| formula | symmetry | system | method | remark | highest optical phonon frequency at Γ [cm⁻¹] |
|---|---|---|---|---|---|
| C2Cl4N3P | Cmcm | at 8 GPa | HSE06+D3(BJ) | without LO-TO splitting | 1633 |
| Mn1 U2 | P6/mmm, No. 191 | - | PET-OMat-S (machine-learned potential) | without LO-TO splitting | 180 |
| tetragonal PtS | - | (001) plane strained biaxially by -1.5% | WC | without LO-TO splitting | 474 |
| hexagonal K3Bi | P63/mmc | - | PET-OMAD-S+D3(BJ) (machine-learned potential) | without LO-TO splitting | 138 |
| Br6 Ni2 Pb1 | P3̄1m, No. 162 | - | LDA | without LO-TO splitting | 201 |
| Li2 Ni5 Sn1 | I4/mmm, No. 139 | - | PBEsol | without LO-TO splitting | 505 |
| half-Heusler YNiBi | - | (001) plane strained biaxially by +1% | optB88-vdW | without LO-TO splitting | 177 |
| MgPdPtGe2 | I-4m2 | - | PBEsol | without LO-TO splitting | 293 |
| Mo1 Pt2 W1 | Cmmm, No. 65 | - | PBEsol | without LO-TO splitting | 196 |
| Hg1 Pb3 Se4 | P1, No. 1 | - | PET-OMAD-S (machine-learned potential) | without LO-TO splitting | 190 |
| Ag1 Ru8 | I4/mmm, No. 139 | - | MACE-MPA-0 (machine-learned potential) | without LO-TO splitting | 182 |
| In2 Ir2 La1 | I4/mmm, No. 139 | - | PBEsol | without LO-TO splitting | 213 |